DFT results

| formula | space group | system | functional | result |
|---|---|---|---|---|
| RaTaO₃ | Pm-3m, no. 221 | - | r²SCAN | modulus of rigidity (G) 104 GPa; Young modulus 265 GPa |
| LaSn₂Se₂I₃ | Cmcm, no. 63 | neutral Sn-site vacancy, Sn-rich regime | r²SCAN | ΔE_f 2.22 eV |